Simulation summary

With PBEsol, we obtain for Ca6Cr2O (space group Fm-3m) (remark: not the ground state; without LO-TO splitting) a highest zone-center phonon frequency of 278 cm⁻¹.
Calculations on tetragonal LuSb2O4Cl (space group P4/mmm, #123) with r2SCAN yield a hole mass (harmonic mean over directions) of 0.819 m_e, a shear modulus (Hill average) of 48.88 GPa, a Young's modulus (Hill average) of 123.5 GPa, an elastic constant C11 of 200.5 GPa and an elastic constant C12 of 114.8 GPa.
With MACE-MPA-0 (machine-learned potential), we obtain for tetragonal SnGaMn6 (space group P4/mmm, #123) (remark: not the ground state) a volume of 13.7 Å³ per atom.
Calculations on C13H6F4O4Se (space group P212121) with r2SCAN+D3(BJ) yield a calculated smallest direct gap of 2.777 eV.
Calculations on monoclinic Ag2CO3 with TASK yield a calculated smallest direct gap of 2.065 eV.
With SevenNet-l3i5 (machine-learned potential), we obtain for Sc2Pt3Pd3 (space group Pmmm) a volume of 16.1 Å³ per atom.
Calculations on cubic Mo2V12SiGe (space group Fm-3, #202) with r2SCAN yield a density of states within about 0.4 eV of the Fermi level of 0.886 states/eV per atom.
With MACE-MPA-0 (machine-learned potential), we obtain for hexagonal ZnTe (space group P6422, #181) (ε_biax = -3% in the (10-10) plane, all other strains zero) an energy relative to the unstrained cell of 20.63 meV/atom and a mean in-plane stress, positive in tension of -4.437 GPa.
With CAM-B3LYP, we obtain for tetragonal HoKRb2F6 (space group I4/m, #87) a calculated band gap of 10.29 eV.
With PBEsol, we obtain for Sn3GeO8 (space group Immm) (-0.8% biaxial strain in the (001) plane) a volume of 11.4 Å³ per atom.
Calculations on trigonal Ti2TaO6 (space group P-31m, #162) (ordering with P-31m symmetry, 67% of pairs unlike) with MGGAC yield a net magnetic moment of 0.11 μB per atom.
With PET-OMat-S (machine-learned potential), we obtain for hexagonal Ga2NiHf6 (space group P-62m, #189) a volume of 19.4 Å³ per atom.